Simulation summary

r2SCAN meta-GGA gives Y<sub>2</sub>Sc<sub>3</sub>O<sub>7</sub> (space group C2/m, #12) a magnetic moment of 0.00 μB/atom.